Calculated properties

When tetragonal Fe-Rh-Pt compound FeRh2Pt(100) surface (space group I-4m2, tetragonal) (5.7 Å film) is calculated with vdW-DF2 (remark: doubtful: it includes the strain energy of another functional's geometry), the γ_surf is 1.7 J/m^2. When monoclinic Cu2SiS3(010) surface (11.0 Å film) is calculated with HSEsol (remark: doubtful: it includes the strain energy of another functional's geometry), the γ_surf is 0.6 J/m^2. We ran DFT-PBEsol on a (11-20) slab of trigonal Zn2InSb2 (zinc indium antimonide) (space group P-3m1, trigonal) (6.5 Å film) and found that its γ_surf is 0.5 J/m^2. When a (11-20) slab of trigonal Na2SrO2 (sodium strontium oxide) (space group P-3m1, trigonal) (11.2 Å film) is calculated with TM (remark: doubtful: it includes the strain energy of another functional's geometry), the γ_surf is 1.0 J/m^2. When monoclinic In3Al2AsSb4(100) surface (space group C2, monoclinic) (5.0 Å film) is calculated with PET-OMAD-S+D3(BJ) (machine-learned potential), the γ_surf is 1.0 J/m^2. When orthorhombic Sr-Ni-Al compound SrNiAl2(001) surface (space group Cmcm, orthorhombic) (10.7 Å film) is calculated with r2SCAN+rVV10, the γ_surf is 1.4 J/m^2. We ran DFT (r2SCAN) on a (001) slab of cubic Sr2P (strontium phosphide) (space group Fd-3m, cubic) (12.5 Å film) and found that its γ_surf is 0.4 J/m^2. We ran hybrid DFT (HSE06) on monoclinic Pd-Zn-Al compound Pd2Zn3Al2(100) surface (space group C2/m, monoclinic) (8.7 Å film) (remark: doubtful: it includes the strain energy of another functional's geometry) and found that its γ_surf is 1.4 J/m^2.